Calculated properties

At the B2GP-PLYP-D3(BJ)//ωB97X-D3(BJ) level, the gas-phase dissociation TiCl3(dmp) → TiCl2(dmp) + Cl (dmp: 3-dimethylaminopropyl) (remark: not checked against measurements) shows a dissociation energy at 0 K of 3.77 eV.

According to CCSD(T)//ωB97X-D3(BJ), the gas-phase dissociation Si(NH2)(OMe)3 → Si(OMe)3 + NH2 (remark: not checked against measurements) has a dissociation energy at 0 K of 4.96 eV.

At the CCSD(T)//ωB97X-D3(BJ) level, the gas-phase dissociation SiCl2(NHtBu) → SiCl(NHtBu) + Cl (remark: not checked against measurements) shows a dissociation energy at 0 K of 2.62 eV.

At the r²SCAN-D4//ωB97X-D3(BJ) level, the gas-phase dissociation IrCp(NCMe) → IrCp + MeCN (NCMe: acetonitrile) (remark: not checked against measurements) shows a dissociation energy at 0 K of 3.20 eV.

At the PBE0-D3(BJ)//ωB97X-D3(BJ) level, the gas-phase dissociation CrO2(NMe2)2 → CrO(NMe2)2 + O (remark: not checked against measurements; the double hybrid and the other functionals disagree) shows a dissociation energy at 0 K of 4.69 eV.

According to ωB97M-V//ωB97X-D3(BJ), the gas-phase dissociation Mg(OH)(Me-amd) → Mg(Me-amd) + OH (Me-amd: N,N'-dimethylacetamidinato) (remark: not checked against measurements) has a dissociation energy at 0 K of 4.97 eV.

At the CCSD(T)//ωB97X-D3(BJ) level, the gas-phase dissociation Zr(MeCp)(OMe) → Zr(OMe) + MeCp (remark: not checked against measurements) shows a dissociation energy at 0 K of 4.42 eV.

According to CCSD(T)//ωB97X-D3(BJ), the gas-phase dissociation AuCl(PF3) → AuCl + PF3 (remark: not checked against measurements) has a dissociation energy at 0 K of 2.37 eV.

According to PBE0-D3(BJ)//ωB97X-D3(BJ), the gas-phase dissociation Si(OMe)3(dmp) → Si(OMe)2(dmp) + OCH3 (dmp: 3-dimethylaminopropyl) (remark: not checked against measurements) has a dissociation energy at 0 K of 4.78 eV.

At the PBE0-D3(BJ)//ωB97X-D3(BJ) level, the gas-phase dissociation YH(NEtMe)2 → YH(NEtMe) + NEtMe (remark: not checked against measurements) shows a dissociation energy at 0 K of 3.53 eV.

At the CCSD(T)//ωB97X-D3(BJ) level, the gas-phase dissociation GeEt2Cl2 → GeEtCl2 + C2H5 (remark: not checked against measurements) shows a dissociation energy at 0 K of 3.32 eV.

According to PBE0-D3(BJ)//ωB97X-D3(BJ), SeH(NiPr2) → SeH + NiPr2 (gas phase) (remark: not checked against measurements) has a dissociation energy at 0 K of 1.89 eV.

At the ωB97M-V//ωB97X-D3(BJ) level, the gas-phase dissociation MgCl(NEtMe) → MgCl + NEtMe (remark: not checked against measurements) shows a dissociation energy at 0 K of 2.96 eV.

At the B2GP-PLYP-D3(BJ)//ωB97X-D3(BJ) level, the gas-phase dissociation W(CO)4(NCMe) → W(CO)3(NCMe) + CO (NCMe: acetonitrile) (remark: not checked against measurements) shows a dissociation energy at 0 K of 1.87 eV.

At the PBE0-D3(BJ)//ωB97X-D3(BJ) level, the gas-phase dissociation PtCl2(cod) → PtCl(cod) + Cl (cod: 1,5-cyclooctadiene) (remark: not checked against measurements) shows a dissociation energy at 0 K of 3.67 eV.

According to CCSD(T)//ωB97X-D3(BJ), the gas-phase dissociation FeCl(CO)3 → FeCl(CO)2 + CO (remark: not checked against measurements; some of this molecule's thresholds have a large triples correction; a ground state's spin is unsure) has a dissociation energy at 0 K of 0.97 eV.